## Sr₂Ag₂NpS₅ (No. 12)
r²SCAN results
largest sphere-integrated spin magnetic moment: 2.98 μB

## RbMgScSe₃ (No. 11)
r²SCAN+rVV10 results
formation energy: -1.69 eV atom⁻¹

## LaIrGe (No. 198)
r²SCAN results
electron occupation of the 4s subshell per germanium atom: 1.4
occupied Ge 4s band center relative to the Fermi level: -9.05 eV
electron occupation of the 4p subshell per germanium atom: 2.8
occupied Ge 4p band center relative to the Fermi level: -3.17 eV

## Na2TlGdI6 (C2)
r²SCAN+rVV10 results
hull distance: 19 meV per atom
cohesive energy of the solid: 3.12 eV atom⁻¹
ρ_calc: 4.66 g/cc
E_form (SOC): -1.322 eV atom⁻¹